Computed values

formula	space group	method	remark	result
NiNb₆C₄	No. 63	r2SCAN	-	resistivity times mean free path along worst axis 34.7 ×10⁻¹⁶ Ω m²
NbTiLa₂N₅	No. 36	r2SCAN	-	mean electron effective mass 0.55 electron masses
K4(H3PO4)(HSO4)2(SO4)	P1	r2SCAN	-	nearest neighbours (H–O) 1.01 Å; nearest neighbours (S–O) 1.46 Å; nearest neighbours (P–O) 1.49 Å; nearest neighbours (K–O) 2.68 Å
GaZn₄Au₃Sr₂	No. 115	r2SCAN	-	mean Bader basin volume (Sr) 19.1 Å³; mean Bader basin volume (Au) 28.2 Å³; mean Bader basin volume (Zn) 16.6 Å³; mean Bader basin volume (Ga) 20.8 Å³
Ga₅Pd₁₃	No. 12	r2SCAN	-	electrons per atom (filled shells, Pd 4d) 9.3; band centre from the Fermi level (filled shells, Pd 4d) -2.92 eV; electrons per atom (filled shells, Ga 4s) 1.2; band centre from the Fermi level (filled shells, Ga 4s) -7.01 eV; electrons per atom (filled shells, Ga 4p) 2.0; band centre from the Fermi level (filled shells, Ga 4p) -3.95 eV
InCu₂Tm₂	No. 127	r2SCAN	-	unscreened plasma energy of free electrons 4.25 eV; least unscreened plasma energy over polarisations 3.46 eV; lowest plasmon 13.85 eV; plasmonic quality −ε1/ε2 at 633 nm 0.17; sunlight absorbed by an opaque piece 39 %; daylight through a 10 nm film 33 %
GaRu₅W₂B₂	No. 127	r2SCAN	-	field gradient Vzz (W) -21.7 ×10²¹ V/m²; field gradient's asymmetry (W) 0.76; field gradient Vzz (Ga) 2.08 ×10²¹ V/m²; field gradient's asymmetry (Ga) 0.00; quadrupole coupling size (Ga) 8.60 MHz; highest NQR line (Ga) 4.30 MHz
Sn₂NiSr	No. 63	r2SCAN	-	resistivity times mean free path along worst axis 21.0 ×10⁻¹⁶ Ω m²
C22H16N2O12	P-1	r2SCAN	-	r2SCAN gap without the coupling 3.05 eV
PuNaTeSe	No. 160	r2SCAN+rVV10	-	hole mass (in the ab plane) 0.48 m_e; hole mass (along c) 33 m_e
C7H7ClN4O	P-1	r2SCAN+rVV10	-	calculated least direct gap 3.42 eV
SnSbSe₄	No. 12	r2SCAN+rVV10	-	elastic constant (C44) 32.1 GPa; elastic constant (C55) 15.6 GPa; elastic constant (C66) 11.0 GPa; elastic constant (C15) -1.1 GPa; elastic constant (C25) 1.2 GPa; elastic constant (C35) -14.6 GPa
RuO(PO4)	C2/c	r2SCAN	-	mean Bader basin volume (Ru) 9.7 Å³; mean Bader basin volume (P) 2.8 Å³; mean Bader basin volume (O) 13.8 Å³
CsBrCl	No. 139	r2SCAN+rVV10	-	mean Bader charge (Cs) 0.86 e; mean Bader charge (Br) -0.16 e; mean Bader charge (Cl) -0.70 e
ScMgZn6	Amm2	r2SCAN	-	absorption of a small sphere in water (400 to 700 nm) 13 μm²/μm³; absorption of a small sphere in water (700 to 1350 nm) 3.6 μm²/μm³
ErK₂IO₆	No. 166	HSE06	4f levels left out	calculated least direct gap 4.04 eV; calculated band gap with spin-orbit coupling 4.04 eV; calculated least direct gap with spin-orbit coupling 4.04 eV